Computed values

At the PBEsol level, Ti30Si45N25 in the amorphous state (from a melt-quench simulation) (remark: a learned potential made the glass) shows a shortest d(N–N) of 2.51 angstrom, a separation of the closest N–Ti pair of 1.87 angstrom, a separation of the closest N–Si pair of 1.69 angstrom, a shortest d(Ti–Ti) of 2.66 angstrom, a separation of the closest Ti–Si pair of 2.40 angstrom and a shortest d(Si–Si) of 2.30 angstrom.